Calculated properties

[HSE06 hybrid DFT] diamond cubic Si (space group Fd-3m), Te on Si's site next to a vacancy of Si, net spin 2 μB at charge 0 and 1 μB at charge -1 (remark: the spin is unsure): offset ΔQ of the potential energy curve minima for charge states 0 and -1 = 2.40 amu^½ Å, largest atomic displacement between the 0 and -1 charge states = 0.15 Å